Calculated properties

monoclinic SbB3N4 in Cm by r²SCAN -> average distance from the Sb site to its 4 nearest neighbors 2.241 Å
monoclinic HFeOSe in Pm, -2% (010) biaxial strain by GGA-PBEsol (remark: doubtful) -> near-EF spin polarization -18.75 %
Sc5In3 in Cmmm by r²SCAN-L (remark: doubtful: it includes the strain energy of another functional's geometry) -> ΔHf -0.4 eV per atom
monoclinic ordered In2Al0.5Ga2.5As4Bi in C2, under +1.5% shear between [010] and [100] by GGA-PBEsol -> strain-induced change in total energy 0.691 meV per atom, shear stress τ 0.559 GPa